Mg3ZnGe2O8 (Cm) by r²SCAN → formation energy -2.24 eV per atom
AlP (aluminum phosphide) (P42/mnm), +1.5% biaxial strain in the (100) plane by r²SCAN → static dielectric constant 9.5 [expt.: unstrained AlP (zincblende, F-43m): static permittivity 9.8]
Ta3W5 (Im-3m) by PET-OMat-S (machine-learned potential) → lowest optical phonon at the zone centre (negative if imaginary) 131.6 cm⁻¹
SrGaAlTe4 (P4/nbm) by PET-OMat-S (machine-learned potential) → volume 34.2 Å³ per atom